Simulation summary

Calculations on Au2 Pd1 Sn4 in #166 (+1% uniaxial strain along [0001]) with r2SCAN+SOC yield a density of states within about 0.2 eV of the Fermi level of 0.401 states/eV per atom, an energy relative to the unstrained cell of 0.470 meV/atom and a uniaxial stress, positive in tension of 0.752 GPa.